Simulation summary

Formula & Space group & Functional & Remark & Enthalpy of mixing ΔH$_{mix}$ from the I4/mmm end members CdSn$_{2}$S$_{3}$ and CdSn$_{2}$Se$_{3}$ [meV/atom] \\
\hline
Cd2Sn4SeS5 & Amm2 & SevenNet-l3i5 (machine-learned potential) & doubtful: it includes the strain energy of another functional's geometry & 2.485 \\